At the rev-vdW-DF2 level, the reaction SiH(CH3)3* → SiH(CH3)2* + CH3* on Mo(110) precovered with 5.3 Br per nm² (1.12 nm² cell) (remark: this method missed its lab check on clean surfaces' barriers; the layer rearranges into a higher form than its reference, and a lower one may exist; only an estimate, as no saddle converged) shows an activation barrier from the adsorbed reactant of 0.64 eV.
According to r2SCAN+rVV10//rev-vdW-DF2, breakdown of Rh(CH2CHCH2)3* into Rh(CH2CHCH2)2* and CH2CHCH2* on an Rh(111) surface carrying a preadsorbed I layer of 3.8 atoms per nm² (supercell area of 1.57 nm²) (remark: the same calculation in rev-vdW-DF2 missed its lab check on clean surfaces' barriers; only an estimate, as no saddle converged; the slab's lower magnetic state isn't used) has an activation barrier from the adsorbed reactant of 0.20 eV and a reverse activation barrier from the separately adsorbed products of 2.30 eV.
According to r2SCAN+rVV10//rev-vdW-DF2, the reaction Ru(CH2CHCHCH2)(CO)3* → Ru(CH2CHCHCH)(CO)3* + H* on Ru(0001) precovered with 7.5 NH per nm² (1.59 nm² cell) (remark: the same calculation in rev-vdW-DF2 missed its lab check on clean surfaces' barriers; a ligand is bound by another atom than usual; the layer has a lower arrangement that the search missed) has an activation barrier from the adsorbed reactant of 0.36 eV.
According to RPBE//rev-vdW-DF2, the loss of one H atom from adsorbed CH2CHCHCH2 to the Ir(100) surface, leaving CH2CHCHCH* and H* has an activation barrier from the adsorbed reactant of 0.49 eV and an energy of the transition state relative to the gas-phase reactant of -1.24 eV.